Within GGA-PBEsol, RaPd5 (P6/mmm) is found to have a formation energy of -0.26 eV/atom. Within r2SCAN meta-GGA, Hf<sub>2</sub>CAs<sub>2</sub> (P-3m1) is found to have a density of 9.07 g/cm³, a cohesive energy of 5.91 eV/atom and a states at Fermi level of 0.246 per eV per atom. the (001) BaSc<sub>4</sub>Ir<sub>3</sub>Zn surface (P4/nmm) was studied in GGA-PBEsol, where its work function equals 2.26 eV. Within GGA-PBEsol, La<sub>2</sub>BN<sub>3</sub> (C2/m) is found to have a volume of 14.3 Å³/atom.